* [Cu(H2O)6]²⁺ + C3H10N2 = [Cu(C3H10N2)(H2O)3]²⁺ + 3 H2O (aqueous), ligand, in any protonation state: 1,3-diaminopropane: ωB97M-V/SMD//B3LYP-D4 with 12 explicit outer waters (remark: this method missed its lab check; the method's mean absolute error on like measurements is 1.8 log units) common logarithm of the equilibrium binding constant at 25 °C 13.9, standard reaction Gibbs energy at 25 °C -79.5 kJ/mol
* complexation equilibrium [Mg(H2O)6]²⁺(aq) + C6H5O7³⁻(aq) ⇌ [Mg(C6H5O7)(H2O)3]⁻(aq) + 3 H2O, ligand, in any protonation state: citrate: r2SCAN-D4/SMD//B3LYP-D4 with no outer waters (remark: the same calculation in ωB97M-V/SMD missed its lab check; the method's mean absolute error on like measurements is 8.8 log units) common logarithm of the equilibrium binding constant at 25 °C 17.5
* reaction [Fe(H2O)6]³⁺ + C2H2O2S²⁻ ⇌ [Fe(C2H2O2S)(H2O)4]⁺ + 2 H2O in aqueous solution, ligand, in any protonation state: thioglycolate: LC-ωPBE-D3(BJ)/SMD//B3LYP-D4 with no outer waters (remark: the same calculation in ωB97M-V/SMD missed its lab check; the method's mean absolute error on like measurements is 8.8 log units; a ligand is largely a radical, so the oxidation state is only formal) common logarithm of the equilibrium binding constant at 25 °C 44.7
* reaction [Zn(H2O)6]²⁺ + C3H6NO2⁻ ⇌ [Zn(C3H6NO2)(H2O)4]⁺ + 2 H2O in aqueous solution, ligand, in any protonation state: β-alaninate: ωB97M-V/SMD//B3LYP-D4 with 12 explicit outer waters (remark: this method missed its lab check; the method's mean absolute error on like measurements is 1.8 log units) common logarithm of the equilibrium binding constant at 25 °C 5.9, standard reaction Gibbs energy at 25 °C -34.0 kJ/mol
* aqueous equilibrium [Ru(H2O)6]³⁺ + C6H6NO6³⁻ ⇌ [Ru(C6H6NO6)(H2O)2] + 4 H2O, ligand, in any protonation state: nitrilotriacetate: ωB97M-V/SMD//B3LYP-D4 with no outer waters (remark: this method missed its lab check; the method's mean absolute error on like measurements is 8.1 log units) common logarithm of the equilibrium binding constant at 25 °C 55.6, standard reaction Gibbs energy at 25 °C -317.1 kJ/mol
* the aqueous equilibrium [Y(H2O)8]³⁺ + C2O4²⁻ ⇌ [Y(C2O4)(H2O)7]⁺ + H2O, ligand, in any protonation state: oxalate: LC-ωPBE-D3(BJ)/SMD//B3LYP-D4 with no outer waters (remark: the same calculation in ωB97M-V/SMD missed its lab check; the method's mean absolute error on like measurements is 8.8 log units) common logarithm of the equilibrium binding constant at 25 °C 11.4
* substitution of C2H3N3 for H2O in aqueous [Pd(H2O)4]²⁺ to form [Pd(C2H3N3)(H2O)3]²⁺, ligand, in any protonation state: 1,2,4-triazole: r2SCAN-D4/SMD//B3LYP-D4 with no outer waters (remark: the same calculation in ωB97M-V/SMD missed its lab check; the method's mean absolute error on like measurements is 8.8 log units) common logarithm of the equilibrium binding constant at 25 °C 11.1
* C2H4NO2⁻ binding to [Fe(H2O)6]³⁺ in water to give [Fe(C2H4NO2)(H2O)4]²⁺ with release of 2 H2O, ligand, in any protonation state: acetohydroxamate: PBE0-D3(BJ)/SMD//B3LYP-D4 with no outer waters (remark: the same calculation in ωB97M-V/SMD missed its lab check; the method's mean absolute error on like measurements is 8.8 log units) common logarithm of the equilibrium binding constant at 25 °C 31.2
* formation of [ZrCl4(H2O)2] from [ZrCl3(H2O)4]⁺ and Cl⁻ in aqueous solution with release of 2 H2O: r2SCAN-D4/SMD//B3LYP-D4 with 12 explicit outer waters (remark: the same calculation in ωB97M-V/SMD missed its lab check; the method's mean absolute error on like measurements is 1.9 log units) common logarithm of the equilibrium binding constant at 25 °C -5.0
* substitution of NH3 for H2O in aqueous [Ni(H2O)6]²⁺ to form [Ni(NH3)(H2O)5]²⁺: PBE0-D3(BJ)/SMD//B3LYP-D4 with 12 explicit outer waters (remark: the same calculation in ωB97M-V/SMD missed its lab check; the method's mean absolute error on like measurements is 2.2 log units) common logarithm of the equilibrium binding constant at 25 °C 6.1
* complexation equilibrium [PdCl3(H2O)]⁻(aq) + Cl⁻(aq) ⇌ [PdCl4]²⁻(aq) + H2O: r2SCAN-D4/SMD//B3LYP-D4 with no outer waters (remark: the same calculation in ωB97M-V/SMD missed its lab check; the method's mean absolute error on like measurements is 8.8 log units) common logarithm of the equilibrium binding constant at 25 °C 5.3
* formation of [RhCl(H2O)5]²⁺ from [Rh(H2O)6]³⁺ and Cl⁻ in aqueous solution with release of H2O: DLPNO-CCSD(T)/CBS//B3LYP-D4 plus ωB97M-V/SMD solvation with no outer waters (remark: the same calculation in ωB97M-V/SMD missed its lab check; the method's mean absolute error on like measurements is 9.5 log units) common logarithm of the equilibrium binding constant at 25 °C 19.6